First-principles data

Fe2NiBe2Ga [P4/mmm] by r2SCAN meta-GGA -> modulus of rigidity 96 GPa, elastic modulus 239 GPa